- thermal ALD of CoSi2 on Si-terminated CoSi2(111) from Co(CO)3(NO), then Si3H8, doses: 10 Pa for 2 s then 100 Pa for 10 s, with 5 s purges: a mean-field microkinetic model on r²SCAN+rVV10//rev-vdW-DF2 (worse than guessing on published processes) (remark: this model missed its lab check; the model has no sink for the precursor's carbon, so any that stays limits growth; saturation is unsure, as dense layers rebuild the surface; no growth of CoSi2, with solid Si3N4 favoured; that may be false, as this functional puts deposition too far uphill; not yet steady) net growth per cycle of cobalt at a deposition temperature of 300 °C 0.024 atoms/nm², net growth per cycle of silicon at a deposition temperature of 300 °C 0.048 atoms/nm²